Ta2Si (space group I4/mcm), Si on Ta's site paired with one Ta vacancy by r²SCAN (remark: not checked against measurements; a lower path may exist) -> migration volume (in the basal plane) 4.8 Å³, Vineyard attempt frequency (in the basal plane) 4.4 THz, magnitude of the saddle's imaginary frequency (in the basal plane) 1.7 THz
Al3V (space group I4/mmm), V on Al's site paired with one Al vacancy, D022 structure by r²SCAN (remark: not checked against measurements; uses lower magnetic states in which it wasn't relaxed) -> migration volume (in the basal plane) 1.4 Å³, Vineyard attempt frequency (in the basal plane) 14 THz, magnitude of the saddle's imaginary frequency (in the basal plane) 4.0 THz
Al3Ni (space group Pnma), Al on Ni's site paired with one Ni vacancy by r²SCAN (remark: not checked against measurements; a lower path may exist) -> migration volume (along c) 7.8 Å³, Vineyard attempt frequency (along c) 85 THz, magnitude of the saddle's imaginary frequency (along c) 3.6 THz
ScSi (space group Cmcm), Sc vacancy by r²SCAN (remark: not checked against measurements) -> migration volume (along b) 9.8 Å³, Vineyard attempt frequency (along b) 18 THz, magnitude of the saddle's imaginary frequency (along b) 5.1 THz
Rh2Si (space group Pnma), Si on Rh's site paired with one Rh vacancy by r²SCAN (remark: not checked against measurements) -> migration volume (along c) 1.2 Å³, Vineyard attempt frequency (along c) 85 THz, magnitude of the saddle's imaginary frequency (along c) 2.9 THz
Mo5Si3 (space group I4/mcm), Mo vacancy by r²SCAN (remark: not checked against measurements; a lower path may exist) -> migration volume (in the basal plane) 10.2 Å³, Vineyard attempt frequency (in the basal plane) 10 THz, magnitude of the saddle's imaginary frequency (in the basal plane) 1.8 THz
HfAl (space group Cmcm, No. 63), missing Al atom by r²SCAN (remark: not checked against measurements) -> migration volume (along c) 1.5 Å³, Vineyard attempt frequency (along c) 9.8 THz, magnitude of the saddle's imaginary frequency (along c) 4.9 THz
ZrAl (space group Cmcm, No. 63), Al self-interstitial by r²SCAN (remark: not checked against measurements) -> migration volume (along c) 1.0 Å³, Vineyard attempt frequency (along c) 33 THz, magnitude of the saddle's imaginary frequency (along c) 1.7 THz
NbSi2 (space group P6222, No. 180), complex of one Si atom on an Nb site and one Nb vacancy by r²SCAN (remark: not checked against measurements; a lower path may exist) -> migration volume (in the basal plane) 7.8 Å³, Vineyard attempt frequency (in the basal plane) 110 THz, magnitude of the saddle's imaginary frequency (in the basal plane) 2.8 THz
PtAl2 (space group Fm-3m, No. 225), Al self-interstitial by r²SCAN (remark: not checked against measurements) -> migration volume 2.6 Å³, Vineyard attempt frequency 15 THz, magnitude of the saddle's imaginary frequency 2.3 THz
Mo3Al (space group Pm-3n), Mo vacancy by r²SCAN (remark: not checked against measurements) -> migration volume -0.9 Å³, Vineyard attempt frequency 18 THz, magnitude of the saddle's imaginary frequency 3.0 THz
LuSi (space group Cmcm), Lu on Si's site paired with one Si vacancy by r²SCAN (remark: not checked against measurements; a lower path may exist) -> migration volume (along b) 15.4 Å³, Vineyard attempt frequency (along b) 25 THz, magnitude of the saddle's imaginary frequency (along b) 2.4 THz
Pt2Si (space group I4/mmm, No. 139), V_PtV_Si by r²SCAN (remark: not checked against measurements) -> migration volume (in the basal plane) -2.7 Å³, Vineyard attempt frequency (in the basal plane) 31 THz, magnitude of the saddle's imaginary frequency (in the basal plane) 2.6 THz
Al8Mo3 (space group C2/m, No. 12), missing Mo atom, β = 101° by r²SCAN (remark: not checked against measurements; a lower path may exist; uses lower magnetic states in which it wasn't relaxed) -> migration volume (along c) 4.1 Å³, Vineyard attempt frequency (along c) 1300 THz, magnitude of the saddle's imaginary frequency (along c) 2.8 THz
Al3Y (space group P63/mmc, No. 194), missing Al atom by r²SCAN (remark: not checked against measurements) -> migration volume (along c) 3.6 Å³, Vineyard attempt frequency (along c) 5.8 THz, magnitude of the saddle's imaginary frequency (along c) 4.0 THz
HfSi (space group Pnma), interstitial Si by r²SCAN (remark: not checked against measurements) -> migration volume (along c) 6.0 Å³, Vineyard attempt frequency (along c) 9.9 THz, magnitude of the saddle's imaginary frequency (along c) 3.6 THz
TiSi (space group Pnma), interstitial Si by r²SCAN (remark: not checked against measurements) -> migration volume (along a) 3.0 Å³, Vineyard attempt frequency (along a) 4.4 THz, magnitude of the saddle's imaginary frequency (along a) 2.0 THz
NiSi (space group Pnma, No. 62), missing Ni atom by r²SCAN (remark: not checked against measurements; a lower path may exist) -> migration volume (along b) 2.3 Å³, Vineyard attempt frequency (along b) 81 THz, magnitude of the saddle's imaginary frequency (along b) 3.6 THz
Pd2Si (space group P-62m, No. 189), complex of one Si atom on an Pd site and one Pd vacancy by r²SCAN (remark: not checked against measurements; its lowest form is 2 × Pd vacancy plus Si interstitial; a lower path may exist; the crystal distorts easily, so it may depend on the cell) -> migration volume (in the basal plane) 6.7 Å³, magnitude of the saddle's imaginary frequency (in the basal plane) 2.1 THz
CaSi (space group Cmcm, No. 63), V_CaV_Si by r²SCAN (remark: not checked against measurements; uses lower magnetic states in which it wasn't relaxed) -> migration volume (along c) -4.8 Å³, Vineyard attempt frequency (along c) 62 THz, magnitude of the saddle's imaginary frequency (along c) 5.1 THz
RuAl (space group Pm-3m, No. 221), Ru self-interstitial by r²SCAN (remark: not checked against measurements; uses lower magnetic states in which it wasn't relaxed) -> migration volume 0.1 Å³, Vineyard attempt frequency 5.6 THz, magnitude of the saddle's imaginary frequency 1.2 THz
ZrSi (space group Cmcm), Zr on Si's site paired with one Si vacancy by r²SCAN (remark: not checked against measurements) -> migration volume (along a) 13.7 Å³, Vineyard attempt frequency (along a) 15 THz, magnitude of the saddle's imaginary frequency (along a) 4.1 THz
CuAl (space group C2/m), Cu on Al's site paired with one Al vacancy, cell with β = 125° by r²SCAN (remark: not checked against measurements; its lowest form is Cu vacancy plus 2 × Cu on Al's site; a lower path may exist) -> migration volume (along a) 6.3 Å³, Vineyard attempt frequency (along a) 5.1 THz, magnitude of the saddle's imaginary frequency (along a) 3.0 THz
Al3Zr (space group I4/mmm, No. 139), complex of one Zr atom on an Al site and one Al vacancy, ZrAl3 prototype, tI16 by r²SCAN (remark: not checked against measurements) -> migration volume (in the basal plane) 0.8 Å³, Vineyard attempt frequency (in the basal plane) 10 THz, magnitude of the saddle's imaginary frequency (in the basal plane) 4.1 THz